Simulation summary

| Compound | Space group | Functional | Hyperbolic bandwidth [eV] | ⟨ε_2^inter⟩ (800–2500 nm) |
|---|---|---|---|---|
| Ca6Mg5Sn | Cmmm, #65 | r²SCAN | 0.00 | 24 |
| La6MgZn5 | Immm | r²SCAN | 0.00 | 32 |
| SrMgAl | C2/m | r²SCAN | 0.00 | 30 |
| La2AgO2 | I4/mmm | r²SCAN | 1.16 | 3.0 |
| HfPd3Pt4 | Immm | r²SCAN | 0.00 | 54 |
| PtZn3 | Pmmn, #59 | r²SCAN | 0.00 | 37 |
| YRh2Al3 | P6/mmm, #191 | r²SCAN | 0.00 | 33 |
| Mg5Au2Sn2 | Cmce, #64 | r²SCAN | 0.00 | 68 |